Task: estimate the r2SCAN+rVV10 result for Hg2GeF6 (space group R3m).
Answer: formation enthalpy -2.04 eV per atom

Q: What does DFT (r2SCAN) give for Li3Sc5Se8 (space group R-3m)?
A: The formation enthalpy is -1.84 eV per atom.

Task: estimate the r2SCAN+rVV10 result for CaCuInTe3 (space group Cm).
Answer: formation enthalpy -0.70 eV per atom

Task: estimate the DFT (r2SCAN) result for Sc2TiN3 (space group P-3m1).
Answer: formation enthalpy -2.11 eV per atom

Q: What does DFT (r2SCAN) give for titanite-type CaAlTaO5?
A: The formation enthalpy is -3.32 eV per atom.

Q: What does DFT (r2SCAN) give for LaRuSi3 (space group I4mm)?
A: The formation enthalpy is -0.73 eV per atom.

Q: What does r2SCAN+rVV10 give for Hg4Se3S (space group P-4m2)?
A: The formation enthalpy is -0.22 eV per atom.

Task: estimate the hybrid DFT (HSE06) result for Hg2BeTe3 (space group Cmc2_1).
Answer: formation enthalpy -0.34 eV per atom

Task: estimate the DFT (r2SCAN) result for PrAg2In (space group Fm-3m).
Answer: formation enthalpy -0.41 eV per atom

Q: What does r2SCAN+U give for AgCoPO4 (space group P-1)?
A: The formation enthalpy is -1.77 eV per atom.

Q: What does DFT (r2SCAN) give for CaMgPd (space group Pnma)?
A: The formation enthalpy is -0.60 eV per atom.

Task: estimate the DFT (r2SCAN) result for LiVO3 (space group R3c).
Answer: formation enthalpy -2.50 eV per atom